First-principles data

DFT (r2SCAN) gives a Zn atom (neighbours O at 1.92, 1.93 and 1.98 Å; H at 1.75 Å; nearest metal Ga at 2.96 Å; 1.75 Å from the defect) at an O vacancy holding two H (charge 0; as two H on metals; the missing O was bonded to 4 In; nearest metals In at 2.1 Å, In at 2.2 Å, In at 2.4 Å, In at 2.6 Å and In at 3.8 Å) in non-crystalline In–Ga–Zn oxide with [In]:[Ga]:[Zn] = 3:1:1 (remark: such values missed their lab check; a learned potential made the glass; the structure isn't a minimum in HSE06) a C_Q(⁶⁷Zn) of 21.6 MHz and a quadrupolar asymmetry parameter η_Q of 0.70.
DFT (r2SCAN) gives an O atom (bonded to 2 In and 1 Ga; to 3 In and 1 Ga without the defect; 2.68 Å from the defect) at an O vacancy holding two H (charge +2; as one H on metal and a hydroxyl; the missing O was bonded to 1 In, 2 Ga and 1 Zn; nearest metals Ga at 1.7 Å, Zn at 2.0 Å, In at 2.2 Å, Ga at 2.9 Å and In at 3.8 Å) in amorphous In-Ga-Zn oxide (In:Ga:Zn = 2:1:1) (remark: not checked against measurements; a learned potential made the glass; without the cell's charged background, about 0.2 eV higher per unit of positive charge; with the core hole its sign may differ) a ΔE_B(O 1s, initial state) with respect to the pristine-film O average of 0.17 eV and a ΔE_B(O 1s, initial state) with respect to the same site in the defect-free cell of 0.18 eV.
r2SCAN+rVV10 predicts that a ferroelectric Pca2_1 HfO2(001) film sandwiched between W(110) electrodes under short-circuit conditions (8 cation planes thick, bcc W strained to fit the film, abrupt single-domain model, polarization counted from cubic fluorite, with 1/2 O added and 1/2 H added for each outermost cation at its top interface, polarized away from the top interface) (remark: the same calculation in HSE06 missed its lab check) has an electron Schottky barrier height with polarization pointing away from the interface of 2.06 eV, an n-type Schottky barrier with polarisation pointing towards the interface of 2.37 eV, a φ_Bp at the interface where P points from the electrode into the film of 2.91 eV and a depth of the valence-band maximum below the electrode Fermi level (P toward the interface) of 2.60 eV.
r2SCAN+rVV10 with PBEsol's Born charges and ε∞ gives Ruddlesden-Popper-type Sr5Zr4O13 (stress-free, space group Cmc21, the ideal Ruddlesden-Popper cell's axes a ≤ b, single domain at 0 K and fixed strain) (remark: not checked against measurements) an effective dielectric constant along the b axis over a ±1 MV/cm field range of 32.0, a P_ind along b (E = 1 MV/cm, stiffer sense) of 2.72 μC/cm2, an ESD at 1 MV/cm along b (stiffer bias polarity) of 1.35 J/cm³, an induced polarisation along the b axis at 1 MV/cm (softer polarity) of 2.76 μC/cm2 and an ESD at 1 MV/cm along b (softer bias polarity) of 1.38 J/cm³.
DFT (r2SCAN) gives an O atom (bonded to 2 Ga and 1 Zn; 3.56 Å from the defect) at interstitial H (charge -1; as H on metal; nearest metals Zn at 1.7 Å, Zn at 1.9 Å, Zn at 2.0 Å, Zn at 3.1 Å and Zn at 3.4 Å) in non-crystalline In–Ga–Zn oxide with [In]:[Ga]:[Zn] = 1:3:6 (remark: such values missed their lab check; a learned potential made the glass; usually not the lowest form at this charge; includes a lasting rearrangement of the glass) a ¹⁷O quadrupolar coupling constant C_Q of 5.02 MHz and a quadrupolar asymmetry parameter η_Q of 0.35.
DFT (PBEsol) gives perovskite BaZrO3 with 2 Nd for Ba and 1 Ba vacancy in 8 formula units (lowest arrangement found, stress-free, space group Pmm2, pseudocubic axes a ≤ b ≤ c) (remark: the same calculation in r2SCAN+rVV10 missed its lab check; the cell is polar, so this may be a frozen ferroelectric's response) a frequency of the a-polarised soft phonon of 219 cm-1, a polar soft-mode frequency ω_SM along b of 193 cm-1, a c-axis soft-mode frequency of 48 cm-1, a ratio of the soft-mode dielectric strength to the ionic permittivity along a of 0.12, a soft-mode fraction of the ionic dielectric constant along b of 0.12 and a proportion of the ionic dielectric response along c arising from the soft phonon of 0.14.
PBEsol ΔSCF on r2SCAN+rVV10 geometries predicts that an S atom (bonded to O and Cl, and to O of the surface; accepting an H bond from O) of intact adsorbed SOCl2 on monoclinic HfO2(-111) hydroxylated to 2.3 bridged and 2.3 terminal OH groups/nm² (coverage 0.76 per nm²) (remark: its lab check passed, but had no case like this; partly dissociated, with a bond stretched by over 18%; at best metastable, as a reacted form is lower; less sure, as electrons probably drifted into a level that the hole pulls down) has a binding energy E_b of the sulfur 2p3/2 level with respect to the vacuum level of the surface without adsorbates (calibrated to one measured line) of 171.70 eV.
ωB97M-V//ωB97X-D3(BJ) gives the gas-phase abstraction Rh(C2H4)2(acac) + NH2 → Rh(CH3C(O)CHC(CH2)O)(C2H4)2 + NH3 (acac: acetylacetonate) (remark: this method missed its lab check on activation energies) an enthalpy barrier at 298 K with respect to the free reactants on the doublet potential energy surface of 27.8 kJ/mol.
r2SCAN+rVV10 gives a C atom (bonded to H, 2 C and Ru; C-C 1.42 to 1.44 Å, C-Ru 2.24 Å; one of 5 alike) of intact adsorbed RuCp2 on bare Ir(111) (coverage 0.98 per nm²) (remark: partly dissociated, with a bond stretched by over 18%; at best metastable, as a reacted form is lower) a C–H bond length of 1.08 Å and a height z (z = 0 at the top heavy atom of the adsorbate-free surface) of 4.3 Å.
optB88-vdW//rev-vdW-DF2 predicts that the AlH(CH3) adsorbate on the RhAl(110) slab with mixed Al–Rh termination and a pre-existing Cl adlayer of 5.9 atoms/nm² (1.01 nm² cell) (remark: the same calculation in rev-vdW-DF2 missed its lab check on clean surfaces; a bond is so stretched that an adsorbate may be little more than its pieces) has an adsorption energy difference from the bare surface (positive if weaker) of -0.07 eV.
DFT (r2SCAN) gives Zn(Nb) in niobium diboride (NbB2) (P6/mmm, No. 191) (remark: not checked against measurements; the ideal crystal is unstable in this method) a dissolution energy of Zn with elemental bulk Zn and Nb as reference states of 3.07 eV.
hybrid DFT (HSE06) gives Be(Ga)–Be(Ga) in alpha-gallium nitride (charge -1, spin 1/2, about Cs symmetry, nucleus: Ga with 4 N at 1.95 Å, 5.13 Å from the atom with the most spin) (remark: the isotropic part lacks core polarization) an isotropic hf interaction constant a of ⁶⁹Ga of 2.55 MHz and a dipolar hyperfine coupling T(⁶⁹Ga) (A∥ = A_iso + 2T) of 1.27 MHz.
DD-PBE0 on HSE06 geometries predicts that Au on Si's site in 3C-SiC (F-43m) (3C polytype, charge +1, spin 1, about C1 symmetry, nucleus: Si with 4 C at 1.87 to 1.88 Å, 1.87 Å from the atom with the most spin) (remark: the ground state is unsure; the isotropic part lacks core polarization) has an A_iso(²⁹Si) of 9.23 MHz and an anisotropic ²⁹Si hyperfine constant b (A∥ = a + 2b) of 0.14 MHz.
LAK on r2SCAN geometries gives a Ga atom (bonded to 5 O; 3.82 Å from the defect) at interstitial H (charge +1; as a hydroxyl; nearest metals Ga at 2.5 Å, Ga at 2.7 Å, Ga at 2.7 Å, In at 2.7 Å and Ga at 3.3 Å) in In-Ga-O in the amorphous phase (In:Ga at. ratio 1:2) (remark: such values missed their lab check; a learned potential made the glass) a C_Q(⁷¹Ga) of -18.1 MHz.
HSE06-D3(BJ)//r2SCAN+rVV10 predicts that the reaction O-H* + ZrCp(NMe2)3 → O-Zr(C5H5)(NMe2)2* + HNMe2 (first ligand exchange) on OH-terminated amorphous InGaZnO4 (6.9 OH nm⁻²) (1.16 nm² cell) (remark: r2SCAN+rVV10 missed its lab check on barriers; a barrierless path may exist; a higher saddle may lie on the way; one patch of a glass that a learned potential made) has an activation energy E_a measured from the adsorbed state of 1.22 eV, a transition state energy E_TS referenced to the non-interacting reactants of -1.33 eV, an E_a,rev (from adsorbed products) of 0.70 eV and an effective activation barrier E_eff (maximum height of any state above any preceding state, desorption included) of 1.22 eV.
HSEsol gives Tc on Zn's site in wurtzite ZnO (P63mc) (in its lowest form at each charge) (remark: not checked against measurements) a lowest of the three principal elastic dipole components, charge +3, Fermi level pinned to the VBM (positive = lattice dilation) of 11.2 eV, a median eigenvalue of P_ij for q = +3 and E_F = E_v (positive = lattice expansion) of 18.5 eV and a largest principal value of the elastic dipole tensor in charge state +3 with the Fermi level at the VBM (positive for lattice expansion) of 18.5 eV.
PBE0-D3(BJ)/SMD//B3LYP-D4 predicts that the aqueous cleavage of the Ti-O bond of Ti(OH)3-OTi(OH)3 (a cluster model of TiO2) by OH⁻ (1 further explicit water, etchant at 1 mol/L, hydrolysis) (remark: this method missed its lab check; the change with temperature is unreliable; the metal has fewer neighbors than in many solids, so may react far more easily than its film; the metal may hold too few waters; with so few waters the barrier may be far off; ωB97M-V's barriers on metals are below measured ones; forms with a further bridge, which can be much lower, were left out) has a log₁₀(k_TST/s⁻¹) per bond (80 °C, [etchant] = 1 M) of 8.0.
HISS predicts that a Si vacancy near the interface of amorphous SiO2 on amorphous InGaZnO4 (1.8 Å into the amorphous SiO2 from interface 1) (remark: one site in one model; shallow levels aren't counted; includes a wider rearrangement of the stack) has a stable charge state q at E_F = E_V (amorphous InGaZnO4) of 2 e and an equilibrium defect charge in the n-type limit, E_F = E_C of amorphous InGaZnO4 of -4 e.
ωB97M-V/C-PCM//B3LYP-D4 predicts that aqueous-phase oxidation by the ClO⁻ anion of the Ge–H bond in SiGe modeled as a GeH(SiH3)2–H cluster (3 further explicit waters, etchant at 1 mol/L, one-step oxidation) (remark: this method missed its lab check; B3LYP-D4 and ωB97M-V disagree, so the saddle may be misplaced; only the oxidant's O transfer was searched, and its Cl transfer may be much faster; ωB97M-V's barriers for Ge and SiGe are far above those from measured etch rates) has an activation free energy at 25 °C (largest rise from the reactants or any earlier minimum) of 131.7 kJ/mol and a log₁₀(k_TST/s⁻¹) per bond (25 °C, [etchant] = 1 M) of -10.3.
DFT (PBEsol) predicts that an isolated Fe adatom at a close-packed step edge of V(110) (remark: the adatom is metastable, as it's lower once it enters or rearranges the surface; functionals disagree on its spin) has a distance to the closest V atom at the foot of the step of 2.09 Å, an adatom Bader charge at the step's foot of -0.78 e and an absolute Hirshfeld spin magnetic moment at the base of the step of 0.04 μ_B.
HISS predicts that C(Si)–Hf(Si) in beta-silicon nitride (net spin 1 μB at charge +1 and 0 μB at charge 0, in a metastable form at charge +1) (remark: such barriers missed their lab check, and real ones can be far lower) has a ΔE_b for hole capture, q = 0 (classical, from potential energy curves along the configuration coordinate) of 0.03 eV and an E_b (Marcus), hole capture, q = 0 of 0.03 eV.
DFT (r2SCAN) gives MgZnO2 (Pmc21) with 6.25% of the Mg sites occupied by Nb (1.3×10²¹ cm⁻³) (ordered alloy, periodic array of neutral dopants, at the undoped r2SCAN lattice, no spin-orbit coupling) (remark: the same calculation in HSE06 missed its lab check) a theoretical shift in band-gap energy when the undoped host is given as many electrons, balanced by a uniform positive background charge of -0.030 eV, an absorption-edge upshift ΔE (undoped host + jellium, same electron concentration n) of 1.085 eV, a conductivity effective mass of the undoped host with an equal electron concentration in jellium of 0.505 m_e and an unscreened ω_p of the jellium-compensated pristine host at equal electron concentration of 1.90 eV.
HSE06-D3(BJ)//r2SCAN+rVV10 with a ωB97M-V cluster correction gives the etch step (*Ge)SiH(OH)2 + HCl(g) → *GeH + SiHCl(OH)2(g) (HCl breaking the last Si-Ge back bond) on Ge(111) with a single hydrogen atom chemisorbed on each first-layer germanium atom (1.25 nm² cell) (remark: not checked against measurements) an adsorption energy E_ads before reaction (negative = exothermic) of -0.31 eV, an energy of the separated products relative to the separated reactants of -0.68 eV, an E(adsorbed products) − E(separated reactants) of -0.96 eV and a desorption energy of the gas-phase product of 0.28 eV.
hybrid DFT (HSE06) predicts that S on As's site next to interstitial H in CuAu-I ordered InGaAs2 (P-4m2) (an ordered alloy, in its lowest form at each charge) (remark: the pair may not be bound; not checked against measurements) has a lowest of the three principal elastic dipole components, charge +2, Fermi level pinned to the VBM (positive = lattice dilation) of 1.2 eV, a median eigenvalue of P_ij for q = +2 and E_F = E_v (positive = lattice expansion) of 5.6 eV and a largest principal value of the elastic dipole tensor in charge state +2 with the Fermi level at the VBM (positive for lattice expansion) of 11.0 eV.
LAK on r2SCAN geometries predicts that a Zn atom (bonded to 4 O; 3.53 Å from the defect) at an O vacancy (charge 0; the missing O was bonded to 1 Ga and 3 Zn; nearest metals Ga at 1.5 Å, Zn at 1.6 Å, Zn at 2.7 Å, Zn at 2.8 Å and Zn at 3.1 Å) in Ga-Zn-O in the amorphous phase (Ga:Zn at. ratio 1:5) (remark: such values missed their lab check; a learned potential made the glass) has a C_Q(⁶⁷Zn) of 21.4 MHz.
DFT (LDA) gives polar orthorhombic (Pca21) ZrO2 with Sr on 6.25% of the cation sites and compensating vacancies on 3.12% of the O sites (clamped to the polar phase's (001) plane at -2% biaxial strain, in its own lowest orientation, one quasi-random Zr30Sr2O62 cell) (remark: not checked against measurements) a min(a_pc, b_pc, c_pc) of 4.921 Å, an intermediate pseudocubic lattice parameter of 5.129 Å and a longest pseudocubic lattice constant of 5.261 Å.
r2SCAN on HSE06 geometries gives Cd(Sn) in rutile tin dioxide (P4_2/mnm, No. 136) (charge +1, spin 3/2, about C1 symmetry, nucleus: Sn with 6 O at 2.05 to 2.07 Å, 3.77 Å from the atom with the most spin, mean of 2 alike) (remark: the isotropic part lacks core polarization) a Fermi contact term of the ¹¹⁹Sn hyperfine interaction of 47.4 MHz and an anisotropic part (A∥ − a)/2 of the ¹¹⁹Sn hyperfine interaction of -0.95 MHz.
HISS gives the Ga_Al defect near the Al2O3-on-Al0.25Ga0.75N(0001) interface (4.8 Å into the amorphous Al2O3 from interface 1, the Ga face, (0001), of Al0.25Ga0.75N against Al2O3, at a site bonded to 4 O, Fermi level at the VBM of Al0.25Ga0.75N, against α-Ga and fcc Al) (remark: one site in one model; a hybrid's energy for a metal is a doubtful reference; not checked against measurements) an E_form(q = 0) of 2.88 eV, an E_form(q = -1) of 7.61 eV and an E_form(q = -2) of 11.52 eV.
B3LYP-D4/C-PCM predicts that Si-Ge bond breaking by acid hydrolysis (H3O⁺, aqueous) in the SiH3-GeH3 cluster model of SiGe (3 further explicit waters, etchant at 1 mol/L, direct path with no adduct) (remark: this method missed its lab check; probably too high, as the hydronium must stay beside the bond; ωB97M-V's barriers for Ge and SiGe are far above those from measured etch rates) has a rise in G at 25 °C evaluated between the same two points as the ωB97M-V barrier of 170.7 kJ/mol.
r2SCAN on HSE06 geometries predicts that Cr(Al) in w-aluminum nitride (charge +2, spin 1/2, about Cs symmetry, nucleus: Al with 4 N at 1.87 to 1.97 Å, 3.12 Å from the atom with the most spin, mean of 2 alike) (remark: the isotropic part lacks core polarization) has an a_iso(²⁷Al) of 12.0 MHz and a ²⁷Al dipolar hyperfine coupling b (A_∥ = a_iso + 2b) of 1.49 MHz.
ωB97M-V/SMD//B3LYP-D4 gives the first intermediate in the aqueous cleavage of the Zr-O bond of Zr(OSiH3)2(OH)-OSiH3 (a cluster model of a silicate of Zr) by HF2⁻ (3 further explicit waters, etchant at 1 mol/L, a path on which the metal first binds the new group; at this point: with the bond whole and a new group other than water on the metal) a Wiberg bond order (WBO) of the zirconium–oxygen bond to the leaving group of 0.79, an IAO atomic charge at the Zr centre of 1.73 e, an IAO charge q(O) of the leaving atom of -0.94 e and a bond order (Wiberg) of the new Zr–F linkage of 0.61.
HSE06 on r2SCAN geometries gives an O atom (bonded to 2 Ga and 1 Zn; 2.31 Å from the defect) at interstitial H (charge +1; as a hydroxyl; nearest metals Ga at 2.3 Å, Zn at 2.6 Å, Zn at 2.6 Å, Ga at 3.1 Å and Zn at 3.1 Å) in Ga-Zn-O in the amorphous phase (Ga:Zn at. ratio 2:1) (remark: such values missed their lab check; a learned potential made the glass) a ¹⁷O quadrupolar coupling constant C_Q of 4.38 MHz.